Simulation summary

Calculations on the (11-20) surface of PtB (space group P-3m1) (9.2 Å film) with r2SCAN+SOC (remark: doubtful: it includes the strain energy of another functional's geometry) yield an E<sub>surf</sub> of 1.90 J m⁻².
Calculations on YSiO (11-20) (space group R-3m) (9.4 Å thick) with MACE-MPA-0 (machine-learned potential) yield an E<sub>surf</sub> of 1.07 J m⁻².
With HSE, we obtain for Al<sub>7</sub>Co<sub>2</sub>Fe<sub>2</sub> (010) (space group C2/m) (11.1 Å thick) (remark: doubtful: it includes the strain energy of another functional's geometry) an E<sub>surf</sub> of 1.83 J m⁻².
With GGA-PBEsol, we obtain for Bi<sub>2</sub>CdCa<sub>2</sub> (010) (space group Cmc2<sub>1</sub>) (17.5 Å thick) an E<sub>surf</sub> of 0.57 J m⁻².
With PET-OMAD-S (machine-learned potential), we obtain for the (010) surface of Sc2PtPdGa4 (space group Amm2) (10.6 Å film) an E<sub>surf</sub> of 1.49 J m⁻².
With HSE, we obtain for the (100) surface of In2Se (space group C2/m) (9.1 Å film) (remark: doubtful: it includes the strain energy of another functional's geometry) an E<sub>surf</sub> of 0.26 J m⁻².
With PET-OMAD-S (machine-learned potential), we obtain for Y<sub>2</sub>Mg<sub>4</sub>Ca<sub>3</sub> (10-10) (space group P-3m1) (9.5 Å thick) an E<sub>surf</sub> of 0.75 J m⁻².
With PET-MAD-S 1.6 (machine-learned potential), we obtain for SrRa<sub>2</sub>Po<sub>3</sub> (10-10) (space group P-3m1) (17.4 Å thick) an E<sub>surf</sub> of 0.63 J m⁻².
With PBEsol+U, we obtain for AgV<sub>2</sub>O<sub>6</sub> (110) (space group P-1) (9.9 Å thick) (remark: doubtful: it includes the strain energy of another functional's geometry) an E<sub>surf</sub> of 0.42 J m⁻².
Calculations on the (100) surface of MgCe2Cu2 (space group P4/mbm) (3.9 Å film) with SevenNet-l3i5 (machine-learned potential) yield an E<sub>surf</sub> of 0.81 J m⁻².
Calculations on Al<sub>6</sub>RhGe<sub>2</sub> (10-10) (space group P-62m) (11.6 Å thick) with r²SCAN yield an E<sub>surf</sub> of 0.75 J m⁻².
Calculations on NbRb<sub>2</sub>F<sub>2</sub>Br<sub>4</sub> (110) (space group C2/m) (11.9 Å thick) with WC yield an E<sub>surf</sub> of 0.09 J m⁻².